amorphous multicomponent oxide with In, Ga and Zn cations in a mole ratio of 2:1:1, Ga atom (bonded to 5 O at 1.86 to 2.09 Å), defect-free, quenched sample 7
functional: HSE06 on r2SCAN geometries
remark: such values missed their lab check; a learned potential made the glass
quadrupole coupling C_Q of ⁷¹Ga: -18.0 MHz

gas-phase dissociative electron attachment e⁻ + SnCl2(NHMe2) → SnCl(NHMe2)⁻ (as loosely held pieces) + Cl
functional: r2SCAN-D4//ωB97X-D3(BJ)
remark: not checked against measurements
thermochemical threshold energy at 0 K: 3.40 eV

diamond cubic Si, N_i, neutral, 1 unpaired electron
functional: hybrid DFT (HSE06)
remark: from a small supercell, whose images affect the defect strongly
on-site force constant of N (softest direction): 3.9 eV/Å²
on-site force constant of N (intermediate direction): 25.6 eV/Å²
on-site force constant of N (stiffest direction): 32.6 eV/Å²

polar orthorhombic (Pca21) Hf0.5Zr0.5O2 with Gd on 3.12% of the cation sites, Sc on 3.12% of the cation sites and compensating vacancies on 1.56% of the O sites, stress-free, one quasi-random Hf15Zr15GdScO63 cell, uniform polarization reversal through the tetragonal structure
functional: DFT (r2SCAN)
remark: not checked against measurements
switching barrier: 41.6 meV per formula unit
energy of the reversed state relative to the start, with the dopants left in place: 12.4 meV per formula unit
spontaneous polarization (half the charge switched along c): 46.8 μC/cm²

low quartz (SiO2), nearest-neighbor Al_Si–F_O pair, charge 0
functional: DFT (r2SCAN)
remark: such values missed their lab check
initial-state Si 2p binding-energy shift from the perfect crystal (one atom 3.4 Å from the defect's centre): -0.44 eV
initial-state O 1s binding-energy shift from the perfect crystal (one atom 3.5 Å from the defect's centre): 0.55 eV
initial-state Si 2p binding-energy shift from the perfect crystal (one atom 3.5 Å from the defect's centre): -0.47 eV
initial-state O 1s binding-energy shift from the perfect crystal (mean over 2 atoms 3.8 Å from the defect's centre): 0.06 eV
initial-state O 1s binding-energy shift from the perfect crystal (one atom 4.3 Å from the defect's centre): 0.02 eV

amorphous SiO2 (OH/Si = 1/6, modeled as Si36O75H6), reaction Si-O + HCl → Si-Cl + H-O of one molecule with one Si-O bond, at one 1.64 Å bond picked as typical, with the attacked Si bonded to 4 O, and the leaving O to 2 Si at an angle of 132° to the bond
functional: rev-vdW-DF2 on r2SCAN+rVV10 geometries
remark: barely checked against measurements; the glass is a bond-switching model; probably about 0.2 eV too low, to judge by coupled cluster on molecules; the highest of 2 saddles; includes a lasting rearrangement of the glass
transition-state energy (relative to the free gas and the empty glass): 1.72 eV

the gas-phase reaction [Al(OH)3]2 → 2 Al(OH)3
functional: r2SCAN-D4//PBE0-D3(BJ)
remark: not checked against measurements
dissociation enthalpy at 298 K: 245.2 kJ/mol

the reaction Al(Me-amd)* → Al* + Me-amd* on Rh(111), Me-amd: N,N'-dimethylacetamidinate
functional: harmonic transition-state theory on RPBE//rev-vdW-DF2
log10 of the forward rate constant in s⁻¹ (200 °C): -6.9
log10 of the forward rate constant in s⁻¹ (300 °C): -3.9
log10 of the forward rate constant in s⁻¹ (400 °C): -1.8
log10 of the backward rate constant in s⁻¹ (300 °C, per site at unit coverages): 9.7

PdMg3 (P6_3cm, hexagonal), r2SCAN structure
functional: HSE06 + Boltzmann transport with a constant mean free path
remark: not checked against measurements
transverse orbital magnetoresistance Δρ/ρ (averaged over three axes, with field times mean free path at 100 T nm): 11 %
transverse orbital magnetoresistance Δρ/ρ (averaged over three axes, with field times mean free path at 1000 T nm): 170 %
longitudinal orbital magnetoresistance Δρ/ρ (averaged over three axes, with field times mean free path at 100 T nm): 5.5 %
longitudinal orbital magnetoresistance Δρ/ρ (averaged over three axes, with field times mean free path at 1000 T nm): 50 %

S substituting for Sc at the metastable form of the coincidence interface of Al3Sc(111) with N-terminated wurtzite AlN(000-1), substituting on the most open Sc site, one solute atom per 1.16 nm², matched at 4:13 surface cells, rotated by 13.9°, AlN strained by 3.2% and 3.2%
functional: DFT (r2SCAN)
remark: not checked against measurements; an idealized interface, with no sites tried inside the AlN; the clean interface may be only metastable; the solute relaxes over 1 Å off that site
segregation energy from a substitutional site in bulk Al3Sc (negative if bound): -2.68 eV

Me-amd* + SiH* formation from SiHN(C(CH3)(NCH3))(CH3)* on (111)-oriented, Si-terminated CoSi2, Me-amd: N,N'-dimethylacetamidinate
functional: rev-vdW-DF2
remark: this method missed its lab check
activation barrier from the adsorbed reactant: 1.08 eV

monoclinic HfO2(-111) hydroxylated to 2.3 bridged and 2.3 terminal OH groups/nm², F atom (bonded to Si, and to Hf of the surface; one of 2 alike) of intact adsorbed SiF4, coverage 0.76 per nm²
functional: HSE06 ΔSCF on r2SCAN+rVV10 geometries
remark: not checked against measurements
core-level F 1s binding-energy shift (relative to F bonded to Si in gaseous SiF4): -3.88 eV

N at the coincidence interface of Rh(111) with N-terminated wurtzite AlN(000-1), one solute atom per 0.75 nm², matched at 4:3 surface cells, rotated by 30°, AlN strained by -0.1% and -0.1%
functional: RPBE
remark: the same calculation in r2SCAN missed its lab check; an idealized interface, with no sites tried inside the AlN; includes a transfer of charge that parted faces wouldn't have
Rice-Wang change in the work of separation per solute atom (negative if embrittling) (solute on the AlN fracture surface): -2.00 eV

rutile TiO2 (P4_2/mnm, tetragonal), W_Ti, charge +1, spin 1/2, about D2h symmetry, nucleus: Ti with 6 O at 1.94 to 2.00 Å, 3.6 Å from the atom with the most spin, mean of 4 alike
functional: hybrid DFT (HSE06)
remark: hardly checked against measurements for such a metal
isotropic ⁴⁷Ti hyperfine coupling a: -4.06 MHz
axial ⁴⁷Ti hyperfine coupling b (A∥ = a + 2b): -0.57 MHz

Si4O5N2 glass, reaction Si-N + HF → Si-F + H-N of one molecule with one Si-N bond, mean over 3 typical bonds
functional: PBE0-D3(BJ) on r2SCAN+rVV10 geometries
remark: barely checked against measurements; a learned potential made the glass; probably about 0.2 eV too low, to judge by coupled cluster on molecules; at some sites the attacked bond doesn't fully break; at some sites a higher saddle may lie on the way
transition-state energy (relative to the free gas and the empty glass): 1.02 eV
activation barrier (from the molecule's lowest state beside the bond): 1.42 eV

TaN (P-62m)
functional: r2SCAN+rVV10 on rescaled r2SCAN geometries
formation energy: -1.40 eV per atom
experiment: TaN (phase not stated): formation enthalpy -58.2 kcal/mol (298 K)